Computed values

| Formula | Space group | Case | Method | Remark | Result |
|---|---|---|---|---|---|
| hydroxylated α-cristobalite SiO$_2$(101) (single silanols, 4.9 OH/nm²) | - | band of the bend of OH bonded to Si (mixed with the Si-O stretch of OH bonded to Si; motion of the slab's own bonds; the highest in wavenumber of 3 such; one mode per cell) at the reacting site after the step Hf-O-H* + ZrCl4 → Hf-O-ZrCl3* + HCl (earlier: HfCl4 binds at O-H and loses Cl as HCl, then H2O replaces the grafted group's Cl with OH, releasing HCl (three times)), 1.6 nm² surface cell | DFT-PBEsol | such values missed their lab check in r2SCAN+rVV10; the product may have lower forms | ω$_{harm}$ 997 1/cm |
| C_Se in free-standing monolayer 1T-SnSe$_2$ | - | - | r2SCAN+rVV10 | the same atoms are lower as another defect; such values missed their lab check | trap level E$_t$ − E$_v$ (1+/2+) -0.10 eV; trap depth E$_c$ − E$_t$ (1+/2+) 1.21 eV; ε(+2/+1) − E$_{vac}$ -6.44 eV; trap level E$_t$ − E$_v$ (0/1+) 0.62 eV; donor ionization energy (0/1+) 0.48 eV; ε(+1/0) − E$_{vac}$ -5.72 eV |
| monoclinic gallium oxide | - | Ge incorporated on the Ga sublattice (Ge$_{\mathrm{Ga}}$), charge +1, on the Ga site with 4 O at 1.84 to 1.87 Å, atom: O with 1 Ge at 1.77 Å and 2 Ga at 1.88 to 2.02 Å, 1.8 Å from the defect | DFT-r2SCAN | - | ground-state partial charge on oxygen from Bader analysis -1.29 e; O Bader charge variation ΔQ with respect to the perfect lattice 0.01 e |
| ceria (CeO2) | Fm-3m | interstitial Zn | DFT-r2SCAN | - | closest zinc–oxygen distance, charge state +1 2.12 Å |
| β-Si$_3$N$_4$(0001) with surface densities of 6.0 nm⁻² for NH$_2$ and 6.0 nm⁻² for NH | - | band of the Si-N stretch of NH2 bonded to Si (mixed with the motion of the slab's own bonds; 2 modes per cell) at the reacting site before the step N-H* + Hf(MeCp)2Me(OMe) → N-Hf(MeCp)2(OMe)* + CH4, 1.5 nm² surface cell | r2SCAN+rVV10 | such values missed their lab check in r2SCAN+rVV10 | ω$_{harm}$ (lowest mode of the band) 834 1/cm; maximum harmonic wavenumber among the band's modes 841 1/cm; band position in the harmonic approximation with the electric vector perpendicular to the surface 841 1/cm; band position (harmonic, electric vector parallel to the surface) 835 1/cm |
| surface-bound Al(CH$_3$) on the (110) facet of tungsten | - | supercell area of 1.14 nm² | rev-vdW-DF2 | - | work function Φ at 0.9 nm⁻² 4.88 eV; average Bader charge per adsorbate at a coverage of 0.9 nm⁻² 0.72 e; work function Φ at 5.3 nm⁻² 4.73 eV; average Bader charge per adsorbate at a coverage of 5.3 nm⁻² 0.71 e; work function Φ at 7.0 nm⁻² 4.79 eV; average Bader charge per adsorbate at a coverage of 7.0 nm⁻² 0.72 e |
| adlayer of ZrCp on Si-terminated ZrSi2(021) (axes c < a < b) | - | supercell area of 1.53 nm² | RPBE//rev-vdW-DF2 | not checked against measurements | adlayer formation energy per adsorbate at 0.7/nm², with bulk Zr, gaseous CH$_4$ and gaseous H$_2$ as reference states 3.99 eV; adlayer formation energy per adsorbate at 1.3/nm², with bulk Zr, gaseous CH$_4$ and gaseous H$_2$ as reference states 4.02 eV; adlayer formation energy per adsorbate at 2.0/nm², with bulk Zr, gaseous CH$_4$ and gaseous H$_2$ as reference states 4.20 eV; adlayer formation energy per adsorbate at 2.6/nm², with bulk Zr, gaseous CH$_4$ and gaseous H$_2$ as reference states 4.51 eV; adlayer formation energy per adsorbate at 3.3/nm², with bulk Zr, gaseous CH$_4$ and gaseous H$_2$ as reference states 4.87 eV; adlayer formation energy per adsorbate at 3.9/nm², with bulk Zr, gaseous CH$_4$ and gaseous H$_2$ as reference states 5.20 eV |
| gas-phase reaction TaEt4 → TaEt3 + Et | - | - | a collision-limit estimate on ωB97M-V//PBE0-D3(BJ) | not checked against measurements; a ground state's spin is unsure | log10(k∞,max/s⁻¹) at 200 °C -11.9; log10(k∞,max/s⁻¹) at 300 °C -6.4; log10(k∞,max/s⁻¹) at 400 °C -2.6 |